[r2SCAN+SOC] (100) tetragonal Os2 Si2 Y1 surface (space group I4/mmm, tetragonal), film thickness 8.2 Å: computed VBM–CBM gap = 0.00 eV
[HSE] RhAu2Zn3 (space group P4/mmm): computed VBM–CBM gap = 0.00 eV